DFT results

Compound & Case & Theory & Remark & Product-state length of the newly formed Si–O bond [Å] \\
\hline
amorphous SiO$_{2}$ with 4.1 OH per 100 Å² of surface & reaction O-H* + Si2H6 → O-SiH2(SiH3)* + H2, A = 1.45 nm² per cell & r2SCAN+rVV10 & one patch of a glass that a learned potential made; the slab has a lower form & 1.66 \\